## orthorhombic TaAu (space group Pmmn, orthorhombic)
TPSS results
remark: doubtful: it includes the strain energy of another functional's geometry
heat of formation: -0.1 eV per atom

## tetragonal CaAuSi3 (space group I4mm, tetragonal)
HSE06 results
heat of formation: -0.3 eV per atom

## cubic Al4As3Bi (space group P-43m, cubic)
PET-OMAD-S (machine-learned potential) results
heat of formation: -0.2 eV per atom

## trigonal Sr2ZnAs2 (space group P3m1, trigonal)
r²SCAN results
heat of formation: -1.0 eV per atom

## rhombohedral NaSr2InI6 (space group R3, rhombohedral)
PBEsol results
heat of formation: -1.5 eV per atom

## orthorhombic Ag2PbS3 (space group Cmc21, orthorhombic)
vdW-DF3-opt2 results
heat of formation: -0.1 eV per atom

## tetragonal BaZnAlSi2 (space group I-4m2, tetragonal)
vdW-DF3-opt1 results
remark: doubtful: it includes the strain energy of another functional's geometry
heat of formation: -0.3 eV per atom

## tetragonal Zn2SeTe (space group I-42d, tetragonal)
HSE06 results
remark: doubtful: it includes the strain energy of another functional's geometry
heat of formation: -0.7 eV per atom

## inverse Heusler Fe2NiGa
RPA@PBEsol results
remark: doubtful: it includes the strain energy of another functional's geometry
heat of formation: -0.2 eV per atom

## PtNi5Sn2 (space group I4/mmm)
PBEsol results
heat of formation: -0.3 eV per atom

## KAgZnS2 (space group P2/c)
AM05 results
heat of formation: -0.7 eV per atom

## tetragonal BaMn2PAs (space group I4mm, tetragonal)
PBEsol results
heat of formation: -0.7 eV per atom

## tetragonal beryllium selenide (space group P42/mnm, tetragonal)
PET-OMAD-S (machine-learned potential) results
heat of formation: -0.8 eV per atom

## cubic PbWO3 (space group Pm-3m, cubic)
PBEsol results
heat of formation: -1.6 eV per atom

## orthorhombic LaPdIn2 (space group Cmcm, orthorhombic)
SOGGA results
heat of formation: -0.7 eV per atom

## hexagonal HgCu (space group P-6m2, hexagonal)
PET-OMAD-S (machine-learned potential) results
heat of formation: 0.2 eV per atom